Pb4MgS5 (R-3m) by HISS (remark: without LO-TO splitting) => top optical phonon 296 cm⁻¹
CaCuTeF (P4/nmm), -1.5% equibiaxial strain in (001) by HSE06 hybrid DFT (remark: without LO-TO splitting) => top optical phonon 295 cm⁻¹
Cd₃ZnSe₄ (R3m) by HSEsol (remark: without LO-TO splitting) => top optical phonon 229 cm⁻¹
La2Tl2SSe3 (P3m1) by PET-OMAD-S (machine-learned potential) (remark: without LO-TO splitting) => top optical phonon 196 cm⁻¹